Calculations on a (100) film of Ca2MgPt2 (with a thickness of about 9 Å) with HISS (remark: doubtful) yield a near-Fermi-level density of states (DOS, window half-width ≈ 0.2 eV) of 0.347 states/eV per atom.
With vdW-DF3-opt1, we obtain for monoclinic LaY2Ni4Zn2(010) (No. 12) (8.2 Å thick film) a near-Fermi-level density of states (DOS, window half-width ≈ 0.2 eV) of 0.884 states/eV per atom.
With r²SCAN+SOC, we obtain for a sheet of Cu2TiTe3 (P21/m) (2 layers) a near-Fermi-level density of states (DOS, window half-width ≈ 0.2 eV) of 0.195 states/eV per atom.
Calculations on orthorhombic Cr3C2(110) (No. 63) (10.7 Å thick film) with DFT-HSE06 yield a near-Fermi-level density of states (DOS, window half-width ≈ 0.2 eV) of 0.430 states/eV per atom.
Calculations on the (100) surface of MgRh2Zn2 (P4/mbm) (13.8 Å film) with DFT-HSE06 yield a near-Fermi-level density of states (DOS, window half-width ≈ 0.2 eV) of 0.281 states/eV per atom.
With r²SCAN+rVV10, we obtain for orthorhombic MgNiSn2 (No. 65) a near-Fermi-level density of states (DOS, window half-width ≈ 0.2 eV) of 0.309 states/eV per atom and an average v_F of 7.513 10⁵ m/s.
Calculations on monoclinic Hf2CoAu (No. 11) with DFT-r2SCAN yield a near-Fermi-level density of states (DOS, window half-width ≈ 0.2 eV) of 0.550 states/eV per atom.
With DFT (LDA), we obtain for the (010) surface of NiV2Se4 (C2/m) (5.0 Å film) a near-Fermi-level density of states (DOS, window half-width ≈ 0.2 eV) of 0.634 states/eV per atom.
Calculations on a (110) film of Sr2Sn2Bi (about 9 Å thick (on the ordered crystal's own axes), with Cd for the outermost Sn) with DFT-r2SCAN (remark: doubtful) yield a near-Fermi-level density of states (DOS, window half-width ≈ 0.2 eV) of 0.532 states/eV per atom.
Calculations on orthorhombic La3Al2Sn2(010) (No. 71) (11.4 Å thick film) with DFT-PBEsol yield a near-Fermi-level density of states (DOS, window half-width ≈ 0.2 eV) of 0.889 states/eV per atom.
With DFT-r2SCAN, we obtain for the (010) surface of CuClI (P-1) (11.7 Å film) a near-Fermi-level density of states (DOS, window half-width ≈ 0.2 eV) of 1.165 states/eV per atom.
Calculations on tetragonal Zr2Co2Cu(101) (No. 127) (12.2 Å thick film) with vdW-DF2 yield a near-Fermi-level density of states (DOS, window half-width ≈ 0.2 eV) of 0.918 states/eV per atom.
Calculations on the (010) surface of NbRu2NiAl2 (Amm2) (4.2 Å film) with DFT-PBEsol yield a near-Fermi-level density of states (DOS, window half-width ≈ 0.2 eV) of 0.710 states/eV per atom.
Calculations on trigonal YScAu2Ge2(11-20) (No. 156) (6.5 Å thick film) with r²SCAN+D3(BJ)+SOC yield a near-Fermi-level density of states (DOS, window half-width ≈ 0.2 eV) of 0.359 states/eV per atom.
With optB88-vdW, we obtain for a (001) film of LaRuIn4 (~15 Å thick, indexed on the ordered crystal's axes) (remark: doubtful: the average over energy may be far from the value at the Fermi level itself, and can even change the other way) a near-Fermi-level density of states (DOS, window half-width ≈ 0.2 eV) of 0.548 states/eV per atom.
With r²SCAN+SOC, we obtain for the (001) surface of YZr5Zn6 (Immm) (21.2 Å film) a near-Fermi-level density of states (DOS, window half-width ≈ 0.2 eV) of 0.666 states/eV per atom.
With DFT-PBEsol, we obtain for MgPd3Cu2 (P-3m1) a near-Fermi-level density of states (DOS, window half-width ≈ 0.2 eV) of 0.216 states/eV per atom, a Voigt–Reuss–Hill shear modulus of 55.31 GPa, a modulus of elasticity (Hill average) of 148.3 GPa, an elastic stiffness coefficient c11 of 264.9 GPa, an elastic stiffness coefficient c12 of 113.9 GPa and an elastic stiffness coefficient c13 of 90.90 GPa.
With DFT-PBEsol, we obtain for tetragonal Rh5Cu(101) (No. 123) (5.2 Å thick film) a near-Fermi-level density of states (DOS, window half-width ≈ 0.2 eV) of 1.842 states/eV per atom.
With DFT-r2SCAN, we obtain for the (110) surface of Au8Ag3In2 (Cmmm) (14.0 Å film) (remark: doubtful) a near-Fermi-level density of states (DOS, window half-width ≈ 0.2 eV) of 0.294 states/eV per atom.
Calculations on a (110) film of Fe2PtAu (ca. 8 Å thick, outermost gold exchanged for lithium) with DFT-PBEsol yield a near-Fermi-level density of states (DOS, window half-width ≈ 0.2 eV) of 0.887 states/eV per atom, a DOS spin polarization near E_F of -57.67 % and a maximum spin magnetic moment on a single atom of 2.966 μB.
Calculations on the (11-20) surface of CoPt2Ni3 (P3m1) (5.3 Å film) with DFT-r2SCAN yield a near-Fermi-level density of states (DOS, window half-width ≈ 0.2 eV) of 0.810 states/eV per atom, a DOS spin polarization near E_F of -55.10 % and a maximum spin magnetic moment on a single atom of 2.140 μB.
With TM, we obtain for orthorhombic CaCuP2(001) (No. 63) (12.8 Å thick film) (remark: doubtful: the cells may differ in a second way, such as a distortion that only some of them made, so their differences needn't come from the stated change) a near-Fermi-level density of states (DOS, window half-width ≈ 0.2 eV) of 0.193 states/eV per atom.
Calculations on Ti3In (I4/mmm) with DFT-PBEsol yield a near-Fermi-level density of states (DOS, window half-width ≈ 0.2 eV) of 0.958 states/eV per atom and an average v_F of 2.394 10⁵ m/s.
Calculations on trigonal Ru3Co2(10-10) (No. 164) (9.1 Å thick film) with DFT-r2SCAN yield a near-Fermi-level density of states (DOS, window half-width ≈ 0.2 eV) of 1.032 states/eV per atom, a DOS spin polarization near E_F of -1.44 % and a maximum spin magnetic moment on a single atom of 2.067 μB.